DFT results

Within MS2, WMoSSe3 in P2_1/m, no. 11 (P = 0.5 GPa) is found to have a calculated smallest direct gap of 1.357 eV.